r²SCAN+rVV10 predicts that monoclinic TcI₃Br [P2₁/m] has a principal component of the electric field gradient at the technetium site of -11.5 ×10²¹ V/m², an asymmetry parameter of the electric field gradient at Tc of 0.09, a magnitude of C_Q(Tc) of 35.9 MHz, a highest Tc NQR frequency of 5.98 MHz, a principal component of the electric field gradient at the bromine site of 30.7 ×10²¹ V/m² and an asymmetry parameter of the electric field gradient at Br of 0.01.
r2SCAN gives Sr3Zn4In2 [C2/m] a principal component of the electric field gradient at the indium site of 13.2 ×10²¹ V/m², an asymmetry parameter of the electric field gradient at In of 0.45, a magnitude of C_Q(In) of 247 MHz and a highest In NQR frequency of 40.5 MHz.
r2SCAN gives Sr2ZnMoO6 [P21/c] a principal component of the electric field gradient at the strontium site of -3.22 ×10²¹ V/m², an asymmetry parameter of the electric field gradient at Sr of 0.58, a magnitude of C_Q(Sr) of 23.8 MHz, a highest Sr NQR frequency of 3.85 MHz, a principal component of the electric field gradient at the zinc site of 0.33 ×10²¹ V/m² and an asymmetry parameter of the electric field gradient at Zn of 0.22.
r2SCAN gives Sr2CuO2(CO3) [I4/m] a principal component of the electric field gradient at the copper site of -5.65 ×10²¹ V/m², an asymmetry parameter of the electric field gradient at Cu of 0.02, a magnitude of C_Q(Cu) of 30.1 MHz, a highest Cu NQR frequency of 15.0 MHz, a principal component of the electric field gradient at the carbon site of 3.26 ×10²¹ V/m² and an asymmetry parameter of the electric field gradient at C of 0.01.
r²SCAN+rVV10 predicts that monoclinic Rb₂PbSnBr₆ [P2₁/c] has a principal component of the electric field gradient at the tin site of 1.28 ×10²¹ V/m² and an asymmetry parameter of the electric field gradient at Sn of 0.33.
r²SCAN+U+rVV10 predicts that triclinic C₂₀H₂₈CoNa₂O₂₆ [P-1] has a principal component of the electric field gradient at the sodium site of 0.97 ×10²¹ V/m², an asymmetry parameter of the electric field gradient at Na of 0.35, a magnitude of C_Q(Na) of 2.44 MHz, a highest Na NQR frequency of 1.24 MHz, a principal component of the electric field gradient at the cobalt site of 9.97 ×10²¹ V/m² and an asymmetry parameter of the electric field gradient at Co of 0.39.
r²SCAN+U+rVV10 gives orthorhombic Rb₂CrI₂Cl₂ [Cmce] a principal component of the electric field gradient at the rubidium site of 1.04 ×10²¹ V/m², an asymmetry parameter of the electric field gradient at Rb of 0.00, a magnitude of C_Q(Rb) of 3.36 MHz, a highest Rb NQR frequency of 1.68 MHz, a principal component of the electric field gradient at the chromium site of -4.15 ×10²¹ V/m² and an asymmetry parameter of the electric field gradient at Cr of 0.22.
r2SCAN gives tetragonal CoRh₄Pt [P4/mmm] a principal component of the electric field gradient at the cobalt site of 2.50 ×10²¹ V/m², an asymmetry parameter of the electric field gradient at Co of 0.00, a magnitude of C_Q(Co) of 25.4 MHz and a highest Co NQR frequency of 5.45 MHz.
r²SCAN+rVV10 gives triclinic C₁₈H₂₆CuN₄O₄S₂ [P-1] a principal component of the electric field gradient at the copper site of -9.17 ×10²¹ V/m², an asymmetry parameter of the electric field gradient at Cu of 0.15, a magnitude of C_Q(Cu) of 48.8 MHz, a highest Cu NQR frequency of 24.5 MHz, a principal component of the electric field gradient at the sulfur site of 0.97 ×10²¹ V/m² and an asymmetry parameter of the electric field gradient at S of 0.59.
r²SCAN+rVV10 predicts that orthorhombic Sr₃RhSb₂ [Pnma] has a principal component of the electric field gradient at the rhodium site of 8.37 ×10²¹ V/m² and an asymmetry parameter of the electric field gradient at Rh of 0.39.
r2SCAN predicts that rhombohedral Ca₃LaRh₈ [R3m] has a principal component of the electric field gradient at the lanthanum site of 0.64 ×10²¹ V/m², an asymmetry parameter of the electric field gradient at La of 0.00, a magnitude of C_Q(La) of 3.19 MHz and a highest La NQR frequency of 0.685 MHz.
r2SCAN predicts that tetragonal Ti₄Ga₂AlGe₅ [I-4m2] has a principal component of the electric field gradient at the gallium site of 8.44 ×10²¹ V/m², an asymmetry parameter of the electric field gradient at Ga of 0.46, a magnitude of C_Q(Ga) of 34.9 MHz, a highest Ga NQR frequency of 18.0 MHz, a principal component of the electric field gradient at the aluminum site of -1.45 ×10²¹ V/m² and an asymmetry parameter of the electric field gradient at Al of 0.00.
r2SCAN predicts that hexagonal Ti₄C₂SbS [P-6m2] has a principal component of the electric field gradient at the carbon site of 0.27 ×10²¹ V/m², an asymmetry parameter of the electric field gradient at C of 0.00, a principal component of the electric field gradient at the antimony site of -25.3 ×10²¹ V/m², an asymmetry parameter of the electric field gradient at Sb of 0.00, a magnitude of C_Q(Sb) of 332 MHz and a highest Sb NQR frequency of 99.5 MHz.
r2SCAN gives orthorhombic KSr₂F₆ [Immm] a principal component of the electric field gradient at the potassium site of 4.13 ×10²¹ V/m², an asymmetry parameter of the electric field gradient at K of 0.29, a magnitude of C_Q(K) of 6.03 MHz, a highest K NQR frequency of 3.06 MHz, a principal component of the electric field gradient at the strontium site of -2.39 ×10²¹ V/m² and an asymmetry parameter of the electric field gradient at Sr of 0.25.
r2SCAN predicts that tetragonal BaAu₂GaGe [I-4m2] has a principal component of the electric field gradient at the barium site of 5.15 ×10²¹ V/m², an asymmetry parameter of the electric field gradient at Ba of 0.00, a magnitude of C_Q(Ba) of 29.4 MHz, a highest Ba NQR frequency of 14.7 MHz, a principal component of the electric field gradient at the gallium site of -3.77 ×10²¹ V/m² and an asymmetry parameter of the electric field gradient at Ga of 0.00.
r2SCAN predicts that tetragonal Mg₃ZrIn₄ [I4/mmm] has a principal component of the electric field gradient at the zirconium site of -0.52 ×10²¹ V/m², an asymmetry parameter of the electric field gradient at Zr of 0.00, a magnitude of C_Q(Zr) of 2.20 MHz, a highest Zr NQR frequency of 0.661 MHz, a principal component of the electric field gradient at the indium site of -9.27 ×10²¹ V/m² and an asymmetry parameter of the electric field gradient at In of 0.91.
r2SCAN predicts that orthorhombic La₂AgSi [Amm2] has a principal component of the electric field gradient at the silver site of 13.9 ×10²¹ V/m², an asymmetry parameter of the electric field gradient at Ag of 0.14, a principal component of the electric field gradient at the silicon site of -1.83 ×10²¹ V/m² and an asymmetry parameter of the electric field gradient at Si of 0.64.
r²SCAN+U predicts that monoclinic FeNbO₃F [P2₁/m] has a principal component of the electric field gradient at the iron site of 9.13 ×10²¹ V/m², an asymmetry parameter of the electric field gradient at Fe of 0.73, a principal component of the electric field gradient at the niobium site of 6.07 ×10²¹ V/m², an asymmetry parameter of the electric field gradient at Nb of 0.46, a magnitude of C_Q(Nb) of 47.0 MHz and a highest Nb NQR frequency of 7.70 MHz.
r2SCAN predicts that cubic Rb₄NaZn₃F₁₂ [Im-3m] has a principal component of the electric field gradient at the rubidium site of 0.96 ×10²¹ V/m², an asymmetry parameter of the electric field gradient at Rb of 0.00, a magnitude of C_Q(Rb) of 3.10 MHz, a highest Rb NQR frequency of 1.55 MHz, a principal component of the electric field gradient at the sodium site of 0.00 ×10²¹ V/m² and a principal component of the electric field gradient at the zinc site of -2.88 ×10²¹ V/m².
r²SCAN+U gives orthorhombic MnTi₂SbO₈ [Cmmm] a principal component of the electric field gradient at the manganese site of -8.18 ×10²¹ V/m², an asymmetry parameter of the electric field gradient at Mn of 0.52, a magnitude of C_Q(Mn) of 65.3 MHz, a highest Mn NQR frequency of 18.7 MHz, a principal component of the electric field gradient at the titanium site of -3.02 ×10²¹ V/m² and an asymmetry parameter of the electric field gradient at Ti of 0.76.
r2SCAN predicts that SrAu4In4 [P42/nmc] has a principal component of the electric field gradient at the strontium site of -3.83 ×10²¹ V/m², an asymmetry parameter of the electric field gradient at Sr of 0.00, a magnitude of C_Q(Sr) of 28.2 MHz, a highest Sr NQR frequency of 4.70 MHz, a principal component of the electric field gradient at the indium site of 4.25 ×10²¹ V/m² and an asymmetry parameter of the electric field gradient at In of 0.39.
r2SCAN predicts that orthorhombic ScPtGaSi [Cmc2₁] has a principal component of the electric field gradient at the scandium site of 2.01 ×10²¹ V/m², an asymmetry parameter of the electric field gradient at Sc of 0.98, a magnitude of C_Q(Sc) of 10.7 MHz, a highest Sc NQR frequency of 2.06 MHz, a principal component of the electric field gradient at the gallium site of 2.56 ×10²¹ V/m² and an asymmetry parameter of the electric field gradient at Ga of 0.53.
r2SCAN predicts that tetragonal Lu₂FeAl₄Ge₂ [I4/mmm] has a principal component of the electric field gradient at the lutetium site of -0.35 ×10²¹ V/m², an asymmetry parameter of the electric field gradient at Lu of 0.21, a magnitude of C_Q(Lu) of 29.2 MHz, a highest Lu NQR frequency of 6.22 MHz, a principal component of the electric field gradient at the iron site of 4.22 ×10²¹ V/m² and an asymmetry parameter of the electric field gradient at Fe of 0.05.
r2SCAN gives trigonal Ba₃Sc₂ZrO₉ [P-3m1] a principal component of the electric field gradient at the scandium site of 0.03 ×10²¹ V/m², a principal component of the electric field gradient at the zirconium site of -0.70 ×10²¹ V/m², an asymmetry parameter of the electric field gradient at Zr of 0.00, a magnitude of C_Q(Zr) of 2.96 MHz and a highest Zr NQR frequency of 0.889 MHz.